{"compound": "A-lanthanum sesquioxide", "system": "migration of the Zn interstitial, path: the lowest for long-range travel within one plane, charge 0", "method": "r²SCAN", "remark": "not checked against measurements", "migration barrier at a hydrostatic volume change of -1.5% [eV]": 1.267, "migration barrier at a hydrostatic volume change of +1.5% [eV]": 0.765, "migration barrier at +2% biaxial strain in the (001) plane [eV]": 1.258, "migration barrier at -1% strain under uniaxial stress along [100] in the most favourable orientation [eV]": 0.905, "migration barrier at +1% strain under uniaxial stress along [100] in the most favourable orientation [eV]": 0.979}
{"compound": "clean W(110)", "system": "ethanethiol adsorbed, 1.13 nm² cell", "method": "r²SCAN+rVV10", "change in the cell's dipole moment on adsorption (positive if its positive end points outward) [e Å]": 0.62, "change in work function on adsorption [eV]": -1.00, "zero-point correction to the adsorption energy [eV]": 0.04, "harmonic entropy of adsorption (250 °C, 1 bar) [J/(mol K)]": -177}
{"compound": "CCC on the Ru/Si-terminated CsCl-type RuSi(110) surface", "method": "rev-vdW-DF2", "shortest bond from adsorbate C to surface Si [Å]": 1.92, "shortest bond from adsorbate C to surface Ru [Å]": 2.14, "C-C bond length within the adsorbate [Å]": 1.35}
{"compound": "wurtzite-type GaN with magnesium substituted on 4.17% and niobium on 2.08% of the cation sites", "system": "stress-free, one quasi-random Ga45Mg2NbN48 cell, lowest unconstrained path found for polarization reversal in 48 formula units", "method": "HSE06 on r²SCAN+rVV10 geometries", "computed band gap (at the transition state) [eV]": 3.06}
{"compound": "gaseous AlMe(hfac)⁻", "system": "singlet, anion of: (hexafluoroacetylacetonato)(methyl)aluminium", "method": "ωB97X-D3(BJ)", "remark": "a ground state's spin is unsure", "zero-point energy [eV]": 2.748}
{"compound": "amorphous mixed oxide of indium, gallium and zinc in the atomic proportions 1:2:1", "system": "O atom (bonded to 3 Ga; 3.01 Å from the defect) at interstitial H (charge -1; as H on metal; nearest metals Zn at 1.7 Å, Ga at 1.9 Å, Ga at 2.5 Å, Ga at 2.8 Å and Zn at 3.1 Å)", "method": "r²SCAN", "remark": "such values missed their lab check; a learned potential made the glass; usually not the lowest form at this charge; includes a lasting rearrangement of the glass", "quadrupole coupling C_Q of ¹⁷O [MHz]": 5.83, "field-gradient asymmetry η": 0.21}
{"compound": "gas-phase dissociative ionization e⁻ + BCl3(OMe2) → BCl2(OMe2) + Cl⁺ + 2 e⁻", "method": "r²SCAN-D4//ωB97X-D3(BJ)", "remark": "not checked against measurements", "thermochemical threshold energy at 0 K [eV]": 17.77}
{"compound": "In-Zn-O in the amorphous phase (In:Zn at. ratio 1:3)", "system": "O atom (bonded to 3 In and 1 Zn; 3.63 Å from the defect) at an O vacancy (charge +2; the missing O was bonded to 1 In and 4 Zn; nearest metals Zn at 2.0 Å, Zn at 2.0 Å, In at 2.3 Å, Zn at 2.8 Å and Zn at 2.9 Å)", "method": "LAK on r²SCAN geometries", "remark": "such values missed their lab check; a learned potential made the glass; the sign means little, as η is near 1", "quadrupole coupling C_Q of ¹⁷O [MHz]": -1.44}
{"compound": "melt-quenched amorphous InGaZnO4 (quench rate 3 K/ps)", "system": "Ga atom (bonded to 4 O; 3.44 Å from the defect) at interstitial H (charge -1; as a hydroxyl; nearest metals In at 2.3 Å, Ga at 2.5 Å, In at 2.5 Å, Ga at 2.8 Å and Zn at 3.0 Å)", "method": "LAK on r²SCAN geometries", "remark": "such values missed their lab check; a learned potential made the glass; metals trap two of the electrons, and in HSE06 such forms are almost never as stable as charge +1", "quadrupole coupling C_Q of ⁷¹Ga [MHz]": 20.4}
{"compound": "aqueous half-reaction [SbOCl2(OH)3]²⁻ + 2 H⁺ + 2 e⁻ ⇌ [SbCl2(OH)3]²⁻ + H2O", "method": "ωB97M-V/C-PCM//B3LYP-D4 with no outer waters", "remark": "the same calculation in ωB97M-V/SMD missed its lab check", "standard reduction potential vs SHE [V]": 1.09}
{"compound": "clean NiAl(110)", "system": "surface Ni atom (bonded to 6 Al and 4 Ni, and to Si of the adsorbate; 0.2 Å below the adsorbate-free surface's top heavy atom) beside reacted SiI4 (split into Si (on Al and Ni) and 4 × I (on Al and Ni)), coverage 1.08 per nm²", "method": "r²SCAN+rVV10", "remark": "other products may be lower", "shortest bond length Ni-Al [Å]": 2.42, "longest bond length Ni-Al [Å]": 2.49, "shortest bond length Ni-Ni [Å]": 2.80, "longest bond length Ni-Ni [Å]": 2.84, "bond length Ni-Si (to the adsorbate) [Å]": 2.20}
{"compound": "PtTl2", "space_group": "I4/mcm", "expt.": "a = 6.822, c = 5.563 Å (CuAl2 type)", "method": "r²SCAN", "lattice constant a [Å]": 6.936, "lattice constant c [Å]": 5.638}
{"compound": "α-cristobalite SiO2(101) surface with 4.9 single silanols/nm²", "system": "etch step (*O)SiF3 + H2O(g) → *OH + SiF3(OH)(g) (H2O breaking the last Si-O back bond), 1.63 nm² cell", "method": "transition-state theory on r²SCAN+rVV10", "remark": "this method missed its lab check on barriers", "log10 of the rate of crossing the barrier in s⁻¹ (from the gas at 1 Torr, per free site, 25 °C)": -8.7, "log10 of the rate of crossing the barrier in s⁻¹ (from the gas at 1 Torr, per free site, 250 °C)": -4.5, "log10 of the rate of crossing the barrier in s⁻¹ (from the gas at 1 Torr, per free site, 600 °C)": -2.1, "log10 of the rate constant of crossing the barrier in s⁻¹ (from the adsorbed state, 25 °C)": -6.8, "log10 of the rate constant of crossing the barrier in s⁻¹ (from the adsorbed state, 250 °C)": 1.2, "log10 of the rate constant of crossing the barrier in s⁻¹ (from the adsorbed state, 600 °C)": 5.4}
{"compound": "clean Ta(110)", "system": "butanethiol adsorbed, 1.23 nm² cell", "method": "rev-vdW-DF2//r²SCAN+rVV10", "remark": "this method missed its lab check on desorption", "molecular adsorption energy (negative if bound) [eV]": -1.77}
{"compound": "β-Si3N4(0001) with respective NH2 and NH surface densities of 6.0 and 6.0 nm⁻²", "system": "reaction N-SiH3* + N → N-SiH2* + NH (hydrogen abstraction by a radical; following N-H* + SiH3(NiPr2) → N-SiH3* + HNiPr2; the grafted Si is bonded to one NH of the surface), 1.50 nm² cell", "method": "r²SCAN+rVV10", "remark": "no other adsorption site was searched", "zero-point correction to the adsorption energy before reaction [eV]": 0.01}
{"compound": "the gas-phase reaction BBr3(SMe2) → BBr3 + Me2S", "method": "PBE0-D3(BJ)", "remark": "this method missed its lab check", "bond dissociation enthalpy at 298 K [kJ/mol]": 90.0, "reaction entropy at 298 K and 1 bar [J/(mol K)]": 166}